| Formula | Space group | Functional | Remark | Total-energy difference E − E_R-3m [meV/atom] |
|---|---|---|---|---|
| 1T-NiTe2 | P-3m1 | HSE06 | doubtful: it includes the strain energy of another functional's geometry | -22.48 |